With HSE06 on r2SCAN geometries, we obtain for Mg on Zn's site at the perfect screw dislocation in ZnS (F-43m) (Burgers vector 1/2⟨110⟩, line along ⟨110⟩, core structure: shuffle set, in the middle of a six-membered ring, one defect per 15.2 Å of line) (remark: the same calculation in r2SCAN missed its lab check in Si) a binding energy to the dislocation (positive if they attract, Fermi level 0.13 eV above the valence band) of 0.31 eV and a binding energy to the dislocation (positive if they attract, Fermi level 3.19 eV above the valence band) of 0.31 eV.
Calculations on Rh_Ti in TiB2 (titanium diboride) (P6/mmm, no. 191) (rich limits set by the pure elements or spontaneous vacancies, ignoring other compounds) with DFT (r2SCAN) (remark: not checked against measurements; may not be converged with the cell's size) yield a solution energy (Ti-rich, Rh from bulk Rh) of 4.67 eV and a solution energy (B-rich, Rh from bulk Rh) of 1.30 eV.
With DFT (r2SCAN), we obtain for Hf_Zn in ordered ZnSe0.25S0.75 (P-43m, no. 215) (an ordered alloy) (remark: the spin is unsure) a unpaired electrons (charge +2) of 0.0, a unpaired electrons (charge +1) of 1, a unpaired electrons (charge 0) of 0.0 and a local moment on the Hf atom (charge +1, in its PAW sphere) of 0.60 μB.
Calculations on the aqueous cleavage of the Si-O bond of Si(OSiH3)2(SiH3)-OSiH3 (a cluster model of silicon's native oxide) by H3PO4 (3 further explicit waters, etchant at 1 mol/L, associative path) with ωB97M-V/C-PCM//B3LYP-D4 (remark: this method missed its lab check) yield a Gibbs energy of the reactant complex relative to the separated reactants (25 °C) of 37.4 kJ/mol, a Gibbs energy of the first transition state relative to the separated reactants (Si-O forms, 25 °C) of 84.4 kJ/mol, a Gibbs energy of the intermediate relative to the separated reactants (adduct, 25 °C) of 80.5 kJ/mol and a Gibbs energy of the product complex relative to the separated reactants (25 °C) of 45.6 kJ/mol.
Calculations on Sb_4 on bare Ge(100)-p(2×2) with tilted (buckled) dimers (lowest form found, unreacted with the surface) with DFT-PBEsol (remark: the same calculation in r2SCAN+rVV10 missed its lab check; may include a change of the surface itself; the intact adatom is only metastable) yield a binding energy per atom against isolated adatoms (positive if bound) of 0.58 eV and an energy to detach one atom as an isolated adatom of 1.12 eV.
Calculations on an In atom (bonded to 6 O; 3.99 Å from the defect) at interstitial H (charge -1; as H on metal; nearest metals Zn at 1.6 Å, Zn at 1.7 Å, Zn at 2.7 Å, In at 2.9 Å and Zn at 3.2 Å) in amorphous In-Zn mixed oxide with a molar In-to-Zn ratio of 1:3 with HSE06 on r2SCAN geometries (remark: such values missed their lab check, which had only other elements; a learned potential made the glass; usually not the lowest form at this charge; includes a lasting rearrangement of the glass) yield a quadrupole coupling C_Q of ¹¹⁵In of -213 MHz.
Calculations on octafluorocyclobutane adsorbed on bare GaN(10-10) (coverage 1.01 per nm², intact) with rev-vdW-DF2//r2SCAN+rVV10 (remark: not checked against measurements) yield an adsorption energy (negative if bound) of -0.38 eV.
With r2SCAN+rVV10, we obtain for the reaction SiH3(g) + H* → SiH4(g) (abstraction by a radical) at a surface C atom on H-covered C(111) diamond (0.88 nm² cell) a zero-point correction to the activation barrier (from the adsorbed state) of -0.16 eV, a zero-point correction to the transition-state energy (relative to the separated reactants) of -0.13 eV, a zero-point correction to the adsorption energy before reaction of 0.02 eV and a zero-point correction to the reaction energy (from the separated reactants to the separated products) of -0.07 eV.